crystal & space group & system & theory & remark & substitution energy [eV] \\
\hline
Pt2SSe2Te & Cm & N substituting for S (site 1 of 2), 1 in 6 & PET-MAD-S 1.6 (machine-learned potential) & doubtful: it includes the strain energy of another functional's geometry & 3.65 \\
InSnSb & R3m, #160 & Pt replacing In (Pt_In) (site 1 of 2), substitution level 1/8 & rev-vdW-DF2 & doubtful: it includes the strain energy of another functional's geometry & 0.12 \\
Zr2In9 & P-3m1, #164 & Nb replacing Zr (Nb_Zr), substitution level 1/6 & vdW-DF2 & doubtful: it includes the strain energy of another functional's geometry & 1.06 \\
Sc12TiAl3 & P4/mmm, #123 & La replacing Sc (La_Sc) (site 1 of 5), substitution level 1/24 & r2SCAN & - & 0.30 \\
Cd2HgS3 & P1 & Cu substituting for Cd (site 2 of 3), 1 in 12 & PET-OMat-S (machine-learned potential) & - & 1.27 \\
YAsTe & Pnma, #62 & Sb replacing Te (Sb_Te), substitution level 1/8 & PBEsol & doubtful & 1.31 \\
RuAl6 & Cmcm, #63 & In replacing Al (In_Al) (site 3 of 3), substitution level 1/24 & r2SCAN & - & 0.80 \\
scrutinyite (PbO2) & - & Co replacing Pb (Co_Pb), substitution level 1/8 & HSE06 & doubtful: it includes the strain energy of another functional's geometry & 0.99 \\